{"formula": "orthorhombic CALGO", "sg": "No. 63", "xc": "DFT-r2SCAN", "E_form [eV/atom]": -3.46}
{"formula": "cubic LuScCu4", "sg": "No. 216", "xc": "DFT-r2SCAN", "E_form [eV/atom]": -0.20}
{"formula": "chalcopyrite CuAlS2", "sg": "I-42d", "xc": "DFT-r2SCAN", "E_form [eV/atom]": -0.97}
{"formula": "La3Mg3Ni2Ga", "sg": "P-62m", "xc": "DFT-PBEsol", "E_form [eV/atom]": -0.29}
{"formula": "KBa14GdSc16O40", "sg": "Pm", "xc": "DFT-r2SCAN", "E_form [eV/atom]": -3.40}
{"formula": "tetragonal TbBiCu2O2S2", "sg": "No. 99", "xc": "DFT-HSE06", "E_form [eV/atom]": -1.46}
{"formula": "LaFe3Si2", "sg": "P63/mmc", "xc": "DFT-r2SCAN", "E_form [eV/atom]": -0.46}
{"formula": "orthorhombic BiFeO4", "sg": "No. 30", "xc": "r2SCAN+U", "E_form [eV/atom]": -1.26}
{"formula": "orthorhombic NdCoGa", "sg": "No. 62", "xc": "DFT-r2SCAN", "E_form [eV/atom]": -0.39}
{"formula": "tetragonal Au2Ti6N5", "sg": "No. 123", "xc": "DFT-r2SCAN", "E_form [eV/atom]": -1.45}
{"formula": "monoclinic Cu2SiTeSe2", "sg": "No. 9", "xc": "r2SCAN+rVV10", "E_form [eV/atom]": -0.27}
{"formula": "ScGaO3", "sg": "Pnma", "xc": "DFT-r2SCAN", "E_form [eV/atom]": -2.92}
{"formula": "tetragonal YPd5Cd2", "sg": "No. 139", "xc": "DFT-r2SCAN", "E_form [eV/atom]": -0.64}
{"formula": "trigonal CsCu5O3", "sg": "No. 164", "xc": "r2SCAN+U+rVV10", "E_form [eV/atom]": -0.74}
{"formula": "Mg2Zr3Sb3N", "sg": "P63/mcm", "xc": "DFT-r2SCAN", "E_form [eV/atom]": -0.79}
{"formula": "tetragonal Tm3Ru2", "sg": "No. 139", "xc": "DFT-r2SCAN", "E_form [eV/atom]": -0.50}